{"formula": "amorphous InGaZnO4 (a-InGaZnO4)", "case": "Zn atom (bonded to 4 O at 1.90 to 2.14 Å), sample 2, generated by quenching, no defect introduced", "xc": "DFT-r2SCAN", "remark": "such values missed their lab check; a learned potential made the glass", "nuclear quadrupole coupling constant C_Q of ⁶⁷Zn [MHz]": -24.3, "EFG asymmetry parameter η": 0.53}
{"formula": "gaseous AlH(OMe)2", "case": "name: hydridodimethoxoaluminium", "xc": "PBE0-D3(BJ)//ωB97X-D3(BJ)", "remark": "not checked against measurements; the ion is at best metastable", "AEA [eV]": 0.15, "anion vertical detachment energy [eV]": 1.09}
{"formula": "(0001) surface of β-Si3N4 terminated by OH (6.0 nm⁻²) and NH (6.0 nm⁻²)", "case": "etch step (*N)2(*NH)SiF + H2O(g) → (*N)2SiF(OH)···*NH2 (H2O adding across the Si-N back bond (to *NH)), cell area 1.50 nm²", "xc": "r²SCAN+rVV10", "remark": "the surface is metastable, as it has a lower form; charges from the smooth valence density", "net Bader charge on the Si atom involved in the reaction at the transition state [e]": 3.16, "net Bader charge on the N atom involved in the reaction at the transition state [e]": -1.90, "net Bader charge on the O atom involved in the reaction at the transition state [e]": -1.40, "net Bader charge on the H atom involved in the reaction at the transition state [e]": 0.60}
{"formula": "non-crystalline HfAl2O5", "case": "reaction Hf-O + HF → Hf-F + H-O of one molecule with one Hf-O bond, one site picked for a low TS, d(Hf–O) = 2.01 Å, CN(attacked Hf) = 6 O, CN(leaving O) = 2 Al + 1 Hf, angles to the bond at O = 107°, 136°", "xc": "PBE0-D3(BJ) on r²SCAN+rVV10 geometries", "remark": "a learned potential made the glass; the molecule falls apart with no barrier; the attacked bond doesn't fully break", "theoretical supercell band gap at Γ in the product state [eV]": 6.45}
{"formula": "surface step MoOF4* + Al* → MoOF3* + AlF* on the (110) face of molybdenum", "xc": "harmonic transition-state theory on RPBE//rev-vdW-DF2", "lg(kf/s⁻¹) at 200 °C, site-normalised, unit coverages": 10.2, "lg(kf/s⁻¹) at 300 °C, site-normalised, unit coverages": 10.7, "lg(kf/s⁻¹) at 400 °C, site-normalised, unit coverages": 11.0, "log10 of the site-normalized backward rate constant in s⁻¹ at unit coverages, 300 °C": -5.8}
{"formula": "oxidation reaction of GeH2(SiH3)-SiH3 (cluster representation of SiGe) at its Ge–Si bond with the aqueous H2O2/F⁻ system", "case": "3 further explicit waters, etchant at 1 mol/L, its parts already together, an alternative to the lowest path found, multistep oxidation", "xc": "LC-ωPBE-D3(BJ)/SMD//B3LYP-D4", "remark": "this method missed its lab check; ωB97M-V's barriers for Ge and SiGe are far above those from measured etch rates", "Gibbs free energy barrier at 25 °C (largest rise from the reactants or any preceding minimum) [kJ/mol]": 127.5}
{"formula": "NiSi2", "sg": "No. 225", "case": "freestanding [110]-oriented nanowire, 0.63 nm in diameter,, 9 atoms/cell, cell formula Ni3Si6, 300 K, I ∥ wire axis", "xc": "DFT-r2SCAN", "remark": "not checked against measurements", "conductance in the ballistic limit [G₀]": 4.83, "Sharvin conductance per unit area [×10¹⁵ S/m²]": 1.22, "ballistic conductance per unit area normalised by its bulk value": 2.21, "σ/σ_bulk (same constant τ)": 2.80}
{"formula": "wurtzite CdSe", "sg": "P63mc", "case": "Sb on Se's site", "xc": "DD-RSH-CAM", "remark": "a further charge may be stable; this method missed its lab check", "highest thermodynamically stable charge state [e]": 3, "lowest value of q among the stable charge states [e]": -1}
{"formula": "gas-phase dissociative electron attachment e⁻ + CoCl(tmeda) → CoCl⁻ + tmeda", "case": "tmeda: tetramethylethylenediamine", "xc": "PBE0-D3(BJ)//ωB97X-D3(BJ)", "remark": "not checked against measurements", "0 K thermochemical threshold energy [eV]": 0.68}
{"formula": "baddeleyite-type HfO2", "case": "complex formed by a carbon-for-oxygen substitution and a nitrogen-for-oxygen substitution, charge +2, spin 1/2, on the O site with 3 Hf at a mean 2.08 Å and the O site with 3 Hf at a mean 2.08 Å, about C1 symmetry, nucleus: Hf with 5 O at 2.05 to 2.15 Å, 1 N at 2.25 Å and 1 C at 2.27 Å, 2.27 Å from the atom with the most spin", "xc": "DFT-HSE06", "remark": "hardly checked against measurements for such a metal; the orbital term is left out, and may be large; the isotropic part lacks core polarization", "¹⁷⁷Hf Fermi contact hyperfine interaction [MHz]": -17.6, "¹⁷⁷Hf dipolar HFC A_dip (A∥ = A_iso + 2A_dip) [MHz]": 15.4}
{"formula": "the aqueous cleavage of the Si-O bond of Si(OSiH3)2F-OSiH3 (a cluster model of SiO2) by water (helped by ethylenediamine)", "case": "3 further explicit waters, etchant at 1 mol/L, associative path", "xc": "PBE0-D3(BJ)/SMD//B3LYP-D4", "remark": "this method missed its lab check", "Gibbs free energy barrier at 25 °C (largest rise from the reactants or any preceding minimum) [kJ/mol]": 45.7, "per-bond log10 TST rate (rate in s⁻¹) for 1 M etchant at T = 25 °C": 4.8}
{"formula": "3C-SiC crystal (F-43m) with 3.0×10²¹ bismuth atoms per cubic centimeter incorporated on 6.25% of its silicon sites", "case": "periodically doped with neutral impurities, r2SCAN cell parameters from before doping, excluding SOC", "xc": "HSE06 on r²SCAN geometries", "remark": "this method missed its lab check", "rigid-band electron optical effective mass of the undoped host at equal carrier density [m₀]": 0.402, "unscreened plasma energy of the undoped host in the rigid-band approximation at the same electron concentration [eV]": 3.22}
{"formula": "amorphous phase of In-Ga-Zn-O with 3:2:1 cation stoichiometry", "case": "Zn atom (neighbours O at 2.00, 2.02, 2.02, 2.08 and 2.25 Å; nearest metal Zn at 2.97 Å; 2.31 Å from the defect) at interstitial H (charge 0; as H on metal; nearest metals Zn at 1.7 Å, Zn at 2.3 Å, Ga at 2.9 Å, Ga at 3.2 Å and Ga at 3.3 Å)", "xc": "DFT-r2SCAN", "remark": "a learned potential made the glass; the structure isn't a minimum in HSE06; the isotropic part lacks core polarization; this form is never the stable one in HSE06", "Fermi contact term a_iso for ⁶⁷Zn [MHz]": -9.0, "principal ⁶⁷Zn HFCC (smallest in magnitude) [MHz]": -6.0, "intermediate-magnitude principal value of the ⁶⁷Zn hyperfine tensor [MHz]": -10.2, "largest-magnitude principal value of the ⁶⁷Zn hyperfine tensor [MHz]": -10.7}
{"formula": "bare Ru(0001)", "case": "S atom (in C6H5S; bonded to C, and to 2 Ru of the surface) of reacted PhSH (split into C6H5S (on Ru) and H (on Ru)), coverage 0.99 per nm²", "xc": "PBEsol ΔSCF on r²SCAN+rVV10 geometries", "remark": "its lab check passed, but had no case like this; other products may be lower", "S 2p3/2 core-level binding energy (CLBE, Fermi-level reference, aligned to one measured peak) [eV]": 162.53}
{"formula": "oxidation of the In–As bond in the InAs cluster model In(OH)2(H2O)-AsH2 by H2O2 in aqueous solution", "case": "with 3 extra water molecules treated explicitly, 1 mol L⁻¹ etchant, oxidation via a multistep mechanism", "xc": "DLPNO-CCSD(T)/CBS//B3LYP-D4 plus ωB97M-V/SMD solvation", "remark": "this method missed its lab check; includes the metal's uptake of water; the metal may hold too few waters", "relative Gibbs energy of the post-reaction complex (25 °C, separated reactants as zero) [kJ/mol]": -280.7}
{"formula": "PtSi", "sg": "No. 62", "case": "freestanding [010]-oriented nanowire, 0.86 nm in diameter,, 14 atoms/cell, cell formula Pt7Si7, 300 K, I ∥ wire axis", "xc": "PBEsol + non-self-consistent spin-orbit coupling on rescaled r²SCAN geometries", "remark": "not checked against measurements; partly reconstructed from the ideal cut", "ballistic conductance for a Fermi level shift of -0.2 eV [G₀]": 4.46, "ballistic conductance for a Fermi level shift of -0.1 eV [G₀]": 3.34, "ballistic conductance for a Fermi level shift of +0.1 eV [G₀]": 3.26, "ballistic conductance for a Fermi level shift of +0.2 eV [G₀]": 3.93}
{"formula": "gas-phase reaction ZrF4(CO) → ZrF4 + CO", "xc": "PBE0-D3(BJ)", "Zr-C bond length to the leaving ligand in the reactant [Å]": 2.732, "summed Wiberg-Mayer bond order to the departing ligand": 0.21, "relaxed stretching force constant of the bond being broken [N/m]": 23, "Bader fragment charge of the leaving ligand before dissociation [e]": 0.04, "ΔE_elec for dissociation into unrelaxed fragments [kJ/mol]": 37}
{"formula": "TiGe2", "sg": "No. 70", "case": "shear displacement of 1/2[1-10] across the (001) slip plane, 2.19 Å gap between the atomic planes sheared past each other, unit cell with b < a < c", "xc": "RPBE on r²SCAN geometries", "remark": "not checked against measurements", "unstable SFE with both in-plane and out-of-plane relaxation [mJ/m²]": 973}
{"formula": "reaction Sc(CH3CH(CH2)CH3)Cp2* + H* → ScCp2* + CH3CH(CH3)CH3* on Al/Sc-terminated Al3Sc(111)", "xc": "RPBE//rev-vdW-DF2", "remark": "this method puts whole depositions too far uphill; a pose with a barely broken bond is lower", "energy change of the surface reaction, each species adsorbed on its own [eV]": -1.13}
{"formula": "amorphous phase of In-Ga-Zn-O with 1:3:6 cation stoichiometry", "case": "O atom (bonded to 1 Ga and 3 Zn; 3.42 Å from the defect) at an O vacancy holding two H (charge 0; as two H on metals; the missing O was bonded to 1 Ga and 3 Zn; nearest metals Ga at 1.9 Å, Zn at 2.0 Å, Zn at 2.0 Å, Zn at 2.3 Å and Ga at 3.4 Å)", "xc": "HSE06 on r²SCAN geometries", "remark": "such values missed their lab check; a learned potential made the glass", "nuclear quadrupole coupling constant C_Q of ¹⁷O [MHz]": 2.47}
{"formula": "MgO", "sg": "No. 225", "case": "magnesium-vacancy-assisted migration of magnesium-site sodium, path: the lowest for long-range travel, charge -3", "xc": "DFT-PBEsol", "remark": "the pair may not be bound; not checked against measurements", "E_mig [eV]": 1.64}
{"formula": "180-degree domain wall lying in (010) in ferroelectric Pca21 Hf0.750Ce0.250O2", "case": "tetragonal order parameter not reversed, polar layers in phase, one randomly generated arrangement with 216 sites", "xc": "r²SCAN+rVV10", "unit-cell edge a of a single domain [Å]": 5.307, "lattice constant b (of a single domain) [Å]": 5.129, "c-axis lattice parameter (single domain) [Å]": 5.171}
{"formula": "P21/c HfO2 with 3.12% of the cations replaced by Ni, charge-balanced by O vacancies at 1.56% site concentration", "case": "unstressed, disorder represented by a single Hf31NiO63 quasirandom cell", "xc": "DFT-PBEsol", "remark": "not checked against measurements", "shortest axis of the pseudocubic unit cell [Å]": 5.097, "intermediate pseudocubic lattice parameter [Å]": 5.167, "longest pseudocubic lattice constant [Å]": 5.272}
{"formula": "amorphous SiO2 with 4.1 OH per nm²", "case": "reaction O-H* + Hf(NMe2)4 → O-Hf(NMe2)3* + HNMe2 (Hf(NMe2)4 = tetrakis(dimethylamido)hafnium) at a full inhibitor layer of butyl(dimethylamino)dimethylsilane (bound by SiMe2(nBu)(NMe2) + H* → SiC6H15* + C2H7N; 2.1 per nm²), less one molecule per cell,, 1.45 nm² cell, gas at 10 Pa", "xc": "transition-state theory on r²SCAN+rVV10", "remark": "not checked against measurements; one patch of a glass that a learned potential made; the slab has a lower form; with estimated vibrations", "−kB d ln k_des/d(1/T) of the gaseous product at 250 °C [eV]": 0.40, "log10 A (s⁻¹) for desorption of the gaseous product at 250 °C": 16.8, "log10 of the rate coefficient for desorption of the gaseous product in s⁻¹ at 250 °C": 13.0}
{"formula": "NbIr", "sg": "No. 51", "xc": "TASK", "remark": "not checked against measurements; the lattice has imaginary phonons at 295 K in one or more functionals", "ρ₀λ product along a (constant mean free path approximation) [×10⁻¹⁶ Ω m²]": 11.0, "ρλ along the b axis at constant λ [×10⁻¹⁶ Ω m²]": 6.59, "c-axis ρ₀λ figure of merit in the constant-mean-free-path approximation [×10⁻¹⁶ Ω m²]": 8.38, "(ρ₀λ)_avg, average over transport directions, constant mean free path [×10⁻¹⁶ Ω m²]": 8.28}
{"formula": "aqueous conversion of [SnCl2(H2O)2] (seesaw, singlet) to [SnCl2(H2O)] (trigonal pyramidal, singlet)", "case": "water in the balanced reaction taken as liquid", "xc": "ωB97M-V/SMD//B3LYP-D4 with 12 explicit outer waters and a learned potential's vibrations", "remark": "not checked against measurements; unsure by about 10 kJ/mol", "standard-state Gibbs free energy change (25 °C) [kJ/mol]": 5.0}
{"formula": "cubic In2O3", "case": "scandium-for-indium substitution, In site, CN = 6 (O), d_avg = 2.19 Å, M = 1 μB (q = +1), 0 μB (q = 0)", "xc": "DD-r²SCAN", "remark": "the host also self-traps holes; such values missed their lab check", "E_opt (vertical), hole photoionization to the valence band from charge +1 [eV]": 1.99}
{"formula": "vacuum-separated ZrO2 (011) slab containing 8 cation planes and constructed from the non-centrosymmetric orthorhombic structure (space group Pca2_1)", "case": "ε_biaxial = -3%, bare slab, polar axis ∥ [001], +/− faces defined by as-cut P", "xc": "PBEsol on r²SCAN+rVV10 geometries", "remark": "not checked against measurements", "bulk energy change from the unstrained monoclinic (P21/c) phase to the parent crystal at the slab's strain [meV per cation]": 108.6}
{"formula": "cobalt at the coincidence-lattice interface between the (001) faces of Cu and TiN", "case": "solute on an Cu site, 0.9 Å from the interface, 0.83 nm²/solute, 13:9 matched surface cells, rotated 33.7°, TiN strained by 1.5%/1.5%", "xc": "DFT-r2SCAN", "remark": "not checked against measurements; an idealized interface, with no sites tried inside the TiN", "segregation energy relative to a substitutional site in bulk Cu (negative = favorable segregation) [eV]": -0.31}
{"formula": "anatase TiO2 with 1 Ba for Ti and 1 O vacancy in 12 formula units", "case": "lowest arrangement found, stress-free, space group P1", "xc": "r²SCAN+rVV10", "remark": "not checked against measurements; the anatase cell is partly reconstructed", "shortest lattice parameter [Å]": 3.506, "intermediate unit-cell length [Å]": 3.725, "longest lattice parameter [Å]": 10.828, "formula unit volume Vfu [Å3]": 35.32, "maximum atomic displacement from ideal positions [Å]": 1.14}
{"formula": "Σ57 (774)[1-10] symmetric tilt grain boundary in bcc Ta", "xc": "LAK + Landauer transport", "remark": "the same calculation in r2SCAN missed its lab check", "area-normalized resistance [fΩ m²]": 0.753, "R̄ [%]": 55.2, "specific Landauer conductance (per unit area) [×10¹⁵ S/m²]": 0.7330}
{"formula": "initially bare Si0.5Ge0.5(100), with buckled dimers (p(2×2)), after adsorbing 6.5 HCl per nm²", "case": "removal of one surface atom as SiCl3(g), 1.23 nm² cell", "xc": "r²SCAN+rVV10", "remark": "not checked against measurements; a rebuilt layer, which a real surface needn't reach; an upper bound; one random arrangement of the alloy", "E_removal (easiest site found, any ligands from the surface) [eV]": 2.89}